Simulation summary

| crystal | symmetry | functional | remark | mixing energy relative to Cs2TeCl4Br2 and Cs2TeCl4I2 in the I4/mmm structure [meV atom⁻¹] |
|---|---|---|---|---|
| Cs2TeCl4IBr | I4mm, tetragonal | HSE | doubtful: it includes the strain energy of another functional's geometry | 2.530 |